Simulation summary

Crystal  Symmetry  System  Functional  Result
AuRhO₂  #166  -  r2SCAN  shear modulus 51 GPa; Young's modulus 141 GPa
SrFe2SiO5  C2/c  -  r²SCAN+U  formation energy from the elements -2.4 eV atom⁻¹
CuRuO₅  #63  -  r²SCAN+rVV10  volumetric mass density 5.20 g/cc; energy relative to the most stable decomposition products 303 meV atom⁻¹; E_coh 4.08 eV atom⁻¹
CoPt2Te4  P3m1  no spin  r²SCAN+rVV10  V/N 23 Å³/atom
Li2BaTe2  P-3m1  -  r²SCAN+rVV10  total magnetic moment per atom 0.0 μB per atom
Zr2Mn3Au  P63/mmc  -  r2SCAN  largest site-resolved magnetic moment 3.52 Bohr magnetons; saturation magnetisation μ_0M_s 0.85 T; abs(P(EF)) 5 %; magnetic energy difference ΔE = E_other − EFM (lowest-energy other order) 41 meV per magnetic atom
Cu₂BeO₄  #62  -  r2SCAN  B0 197 GPa
Ca2CrOsO6  P21/c  -  r²SCANh  band gap calculated with the r2SCANh hybrid functional 1.82 eV; Eg,dir − Eg (r2SCANh) 0.48 eV